Computed values

## hydroxylated monoclinic ZrO$_2$($\bar{1}$11) surface carrying 4.5 bridging OH per nm², ordered monolayer of the silanetriol C12H28O3Si (O-H* + R-Si(OH)3 → O-Si(OH)2R* + H2O, R = dodecyl)
r²SCAN+rVV10 on rev-vdW-DF2 geometries results
remark: this kind of calculation missed its lab check; the silanes aren't cross-linked; at one density or more, includes a rearrangement of the surface; at one density or more, protons moved, so the layer isn't quite the equation's product
surface coverage giving the lowest energy per molecule, out of 2.25 and 4.51: 2.25 molecules/nm²

## α-cristobalite SiO2(101) with 4.9 single silanols per nm², band of the Hf-S stretch of SH bonded to Hf (mixed with the torsion of SH bonded to Hf; one mode per cell) at the reacting site after the step O-HfBr3* + H2S → O-HfBr2(SH)* + HBr (earlier: HfBr4 binds at O-H and loses Br as HBr), 1.6 nm² cell
HSE06-D3(BJ) results
remark: such values missed their lab check in r2SCAN+rVV10; the product may have lower forms; less sure, as it couples to atoms that were held
harmonic frequency ω: 337 cm⁻¹

## superlattice of alternating (111) layers of perovskite SrZrO$_3$ and BaZrO$_3$, 2 and 2 cation planes in turn, stress-free, space group P-1
DD-PBE0 on r²SCAN+rVV10 geometries results
remark: not checked against measurements
calculated energy gap: 5.4 eV

## Ge(100)-(2×1), with one I on each dimer atom, etch step (*Ge)2(*GeI)GeI + I(g) → (*Ge)2GeI2 + *GeI• (I• breaking the Ge-Ge dimer bond), 1.28 nm² cell
HSE06-D3(BJ)//r²SCAN+rVV10 with a ωB97M-V cluster correction results
remark: r2SCAN+rVV10 missed its lab check on barriers; a barrierless path may exist; its electronic state is in doubt; semilocal DFT tends to lower or remove radicals' barriers; without the halogen atom's spin-orbit coupling
apparent activation barrier relative to the separated reactants: 1.08 eV

## cobalt disilicide (CoSi$_2$) in Fm$\bar{3}$m, Pt diffusion by exchange with a vacancy, starting from Pt on Si's site and a vacancy of Si, whose lowest pair has Pt moved to Co's site
optB86b-vdW on r²SCAN geometries results
remark: the same calculation in r2SCAN missed its lab check; a structure wasn't relaxed in its final electronic state; an upper bound
E$_a$ for diffusion at constant c$_v$: 0.97 eV

## beta-trisilicon tetranitride, complex of Si-site Hf and Si-site Hf ($\mathrm{Hf_{Si}}$–$\mathrm{Hf_{Si}}$), charge -1, spin 1/2, about C1 symmetry, nucleus: Si with 4 N at 1.67 to 1.77 Å, 3.07 Å from the atom with the most spin
PBEsol on HSE06 geometries results
site spin magnetisation (Voronoi-cell integration): 0.009 electrons

## surface reaction TaI$_5$* → TaI$_4$* + I* on aluminum-terminated Al$_3$Ta(110) precovered with 3.6 CH$_3$CH(CH$_2$)CH$_3$/nm², 1.4 nm² cell
optB88-vdW//rev-vdW-DF2 results
remark: the same calculation in rev-vdW-DF2 missed its lab check on clean surfaces' barriers; the layer rearranges into a higher form than its reference, and a lower one may exist; it binds differently on the clean surface
ΔE$_a$,app (covered − clean), with gas-phase reference states: 1.67 eV

## cubic boron nitride, complex of N-site S and a vacant B site ($\mathrm{S_{N}}$–$\mathrm{Va_{B}}$), in its lowest form at each charge
r²SCAN results
remark: not checked against measurements
relaxation volume (charge state -2, electron reservoir at the VBM): 9.2 Å³
Ω$_{rel}$ for q = -2 with E$_F$ at the conduction-band minimum: 8.1 Å³
sensitivity of the defect formation energy to biaxial tensile strain in the (001) plane, charge state -2, electron chemical potential at the VBM: -352 meV/%
strain sensitivity of the defect formation energy under [110] uniaxial tensile stress, signed minimum over orientations (q = -2, Fermi level at VBM): -232 meV/%
upper limit over orientations of the formation energy vs. tensile strain slope, uniaxial stress along [110], charge -2, Fermi energy at the valence band edge: -122 meV/%

## the reaction HCHO* → HCO* + H* on Ru(0001) precovered with 1.9 (Cp) per nm², 1.59 nm² cell
r²SCAN+rVV10//rev-vdW-DF2 results
remark: the same calculation in rev-vdW-DF2 missed its lab check on clean surfaces' barriers; any barrier to entering the layer is left out; a reactant or product has no intact minimum
E$_a$,app (from the gas-phase reactant): -1.49 eV

## low-density a-InGaZnO$_4$ model with ρ = 5.53 g·cm⁻³, Ga atom (bonded to 5 O; 3.79 Å from the defect) at two interstitial H from a split H2 (charge 0; as one H on metal and a hydroxyl; the metals nearest to either H are Zn at 1.6 Å, Ga at 2.4 Å, Zn at 2.5 Å, Ga at 2.6 Å and Zn at 2.7 Å)
r²SCAN results
remark: such values missed their lab check; a learned potential made the glass
⁷¹Ga quadrupolar coupling constant C_Q: 21.2 MHz
asymmetry η$_Q$ of the quadrupole coupling tensor: 0.67

## wurtzite GaN co-doped with Mg (12.5% of cation sites) and Sn (12.5% of cation sites), stress-free, one quasi-random Ga36Mg6Sn6N48 cell
GGA-PBEsol results
remark: not checked against measurements
static dielectric tensor component ε$_{11}$ = ε$_{22}$ at constant strain (3 ∥ c): 10.86
ε$_{33}$^S (static): 12.29

## gaseous Ni(CO)2(OH2), name: aquadicarbonylnickel
binary-encounter-Bethe (BEB) theory on Hartree-Fock orbitals with an ωB97M-V threshold results
remark: not checked against measurements; its ionization threshold is unsure
8 eV total electron ionisation (EI) cross-section: 0.0595 Å²
10 eV total electron ionisation (EI) cross-section: 0.335 Å²
12 eV total electron ionisation (EI) cross-section: 0.692 Å²
15 eV total electron ionisation (EI) cross-section: 1.28 Å²

## pristine (111) facet of Ir, ordered monolayer of the carboxylic acid C11H5F17O2 (R-COOH → RCOO* + ½ H2, R = 1H,1H,2H,2H-perfluorodecyl), 2.24 molecules per nm², 1 per cell
BEEF-vdW on rev-vdW-DF2 geometries results
remark: not checked against measurements; a thicker slab probably binds a little more strongly
reaction energy per molecule relative to the uncoated surface and gas-phase molecules (negative = favorable): -1.12 eV

## the gas-phase dissociative electron attachment e⁻ + TeH(NEt2) → Te(NEt2) + H⁻
PBE0-D3(BJ)//ωB97X-D3(BJ) results
remark: not checked against measurements
thermochemical onset at 0 K: 1.81 eV

## amorphous In-Zn mixed oxide with a molar In-to-Zn ratio of 1:3, O atom (bonded to 1 In and 3 Zn; 3.10 Å from the defect) at an O vacancy (charge 0; the missing O was bonded to 1 In and 3 Zn; nearest metals In at 1.7 Å, Zn at 1.8 Å, Zn at 2.1 Å, Zn at 2.5 Å and In at 3.3 Å)
r²SCAN results
remark: such values missed their lab check; a learned potential made the glass; it may ionize in a larger cell
nuclear quadrupole coupling constant C_Q of ¹⁷O: -1.88 MHz
asymmetry η$_Q$ of the quadrupole coupling tensor: 0.58

## cubic aluminium arsenide, complex of a vacant As site and a H interstitial defect ($\mathrm{Va_{As}}$–$\mathrm{H_{i}}$), charge 0, atom: Al with 1 H at 1.84 Å and 3 As at 2.43 to 2.53 Å, 1.8 Å from the defect
HSE06 ΔSCF on r²SCAN geometries results
remark: such values missed their lab check, which had only other elements; one k-point can split like atoms by about 0.3 eV
Al 2p binding energy shift with respect to the pristine bulk: 0.59 eV

## an O vacancy with added F near the interface of amorphous SiO2 on amorphous InGaZnO4, 0.1 Å into the amorphous SiO2 from interface 2
r²SCAN results
remark: one site in one model; not checked against measurements
F binding energy at fixed charge state q = +1 (free-atom reference, positive = bound): 6.99 eV
F binding energy at fixed charge state q = 0 (free-atom reference, positive = bound): 5.09 eV
dissociation energy for release of a free F atom, E$_F$ = E$_{CBM}$ of a-InGaZnO$_4$: 5.94 eV

## pristine aluminum (111) substrate, surface Al atom (bonded to 6 Al, and to F of the adsorbate; 0.3 Å above the adsorbate-free surface's top heavy atom) beside reacted MoF6 (split into F4Mo (on Al) and 2 × F (on Al)), coverage 0.91 per nm²
r²SCAN+rVV10 results
remark: other products may be lower
Al-Al bond length (min): 2.80 Å
longest Al–Al bond: 2.89 Å
Al–F bond length to the adsorbate: 1.68 Å

## added nitrogen atom in amorphous Ru$_{80}$P$_{20}$, in one cell, at the highest saddle of the easiest endless path, with nearby atoms Ru 1.87, Ru 1.89, Ru 1.95, Ru 2.00 Å away, without zero-point energy
PBEsol on rescaled r²SCAN geometries results
remark: not checked against measurements; for H in metallic glasses such barriers are mostly above the measured ones; a learned potential made the glass
E$_a$ for permeation from N$_2$(g) per atom: 1.64 eV
diffusivity activation energy (E$_a$): 1.55 eV

## m-hafnium(IV) oxide, complex of Hf-site Sc and a H interstitial defect ($\mathrm{Sc_{Hf}}$–$\mathrm{H_{i}}$), charge -1, spin 1/2, about C1 symmetry, nucleus: O with 4 Hf at 2.11 to 2.28 Å, 2.19 Å from the atom with the most spin
HSE results
remark: this charge is never the stable one
smallest-magnitude principal value of the ¹⁷O hyperfine tensor: -1.54 MHz
¹⁷O principal hyperfine coupling constant (middle by magnitude): -2.18 MHz
¹⁷O A-tensor eigenvalue of largest magnitude: -24.7 MHz
core-polarisation term of the isotropic ¹⁷O HFCC: 5.07 MHz

## a shorted capacitor of wurtzite ZnO (0001) between N-ended WN(0001) electrodes, 8 cation planes thick, NiAs-type WN strained to fit the film, abrupt single-domain model
PBEsol on r²SCAN+rVV10 geometries results
remark: the same calculation in HSE06 missed its lab check; an electrode reconstructed; a band edge is near the Fermi level in r2SCAN+rVV10, so carriers may spill into the film
electron barrier height for polarization directed away from the interface: -0.21 eV
n-type Schottky barrier with polarisation pointing towards the interface: 0.05 eV
hole Schottky barrier height with polarization pointing away from the interface: 0.91 eV
hole injection barrier at the electrode to which the polarization points: 0.66 eV

## clean (110)-oriented GaAs surface, surface Ga atom (bonded to 3 As, and to Cl of the adsorbate; 0.3 Å below the adsorbate-free surface's top heavy atom) beside reacted Si2Cl6 (split into Cl5Si2 (on As) and Cl (on Ga)), coverage 0.74 per nm²
HSE06 ΔSCF on r²SCAN+rVV10 geometries results
remark: its lab check passed, but had no case like this; its calibration, in a metal, may not carry over; other products may be lower
E$_B$(Ga 2p3/2) (adsorbate-free surface E$_{vac}$ = 0, calibrated to one experimental line): 1122.00 eV

## gaseous GaCl(NMe2)2, name: chlorobis(dimethylamido)gallium
G0W0@ωB97X-D3(BJ)//ωB97X-D3(BJ) results
remark: not checked against measurements
ionisation energy of occupied level 14, counted from the highest, degenerate levels grouped: 23.0 eV
ionisation energy of occupied level 15, counted from the highest, degenerate levels grouped: 24.3 eV
ionisation energy of occupied level 16, counted from the highest, degenerate levels grouped: 26.2 eV
ionisation energy of occupied level 17, counted from the highest, degenerate levels grouped: 26.3 eV
ionisation energy of occupied level 18, counted from the highest, degenerate levels grouped: 26.4 eV
ionisation energy of occupied level 19, counted from the highest, degenerate levels grouped: 27.8 eV

## the reaction Ni(acac)2* → Ni(CH3C(O)CC(CH3)O)(acac)* + H* on Al/Ni-terminated NiAl(110) precovered with 3.0 C2H5 per nm², 1.64 nm² cell, acac: acetylacetonate
harmonic transition-state theory on rev-vdW-DF2 results
remark: this method missed its lab check on clean surfaces' barriers; may be too fast, as any rise to the separated fragments isn't counted
log10(k$_1$/s⁻¹), forward step, T = 200 °C: -7.7
log10(k$_1$/s⁻¹), forward step, T = 300 °C: -4.4
log10(k$_1$/s⁻¹), forward step, T = 400 °C: -2.1